| Compound | Space group | Case | Functional | Result |
|---|---|---|---|---|
| Al5As2Bi3 | R3m | - | GGA-PBEsol | calculated band gap 0.00 eV |
| VWSb4 | Cm | - | r2SCAN meta-GGA | density 9.416 g/cm3; average nearest-neighbor distance ⟨d_NN⟩ 2.777 Å; length of lattice vector a 10.05 Å; cell parameter along the b axis 3.644 Å; unit-cell edge length c 8.084 Å; interaxial angle β in the conventional cell 120.7 degrees |
| LaCu2In3 | P6/mmm | - | optB86b-vdW | E_form -0.25 eV atom⁻¹ |
| AlLa2Y | P4/mmm | on the lattice of MgLa2Y | r2SCAN meta-GGA | DOS within ~0.2 eV of E_F 1.444 states/eV per atom; mean Fermi speed 2.752 10⁵ m/s |